## α-cristobalite SiO₂(101) at a hydroxyl coverage of 4.9 nm⁻² (one OH per silanol Si), reaction O-AlMe(OiPr)* + H2 → O-AlH(OiPr)* + CH4 (co-reactant's ligand exchange; following O-H* + AlMe2(OiPr) → O-AlMe(OiPr)* + CH4; the grafted Al is bonded to one O and one OH of the surface), in-plane supercell area of 1.63 nm²
transition-state theory on RPBE//r2SCAN+rVV10 results
remark: r2SCAN+rVV10 missed its lab check on barriers
log10 reaction rate (s⁻¹ per free site, from the gas, 1 Torr, 100 °C): -25.3
log10 reaction rate (s⁻¹ per free site, from the gas, 1 Torr, 200 °C): -19.2
log10 reaction rate (s⁻¹ per free site, from the gas, 1 Torr, 300 °C): -15.3
log10 reaction rate (s⁻¹ per free site, from the gas, 1 Torr, 400 °C): -12.5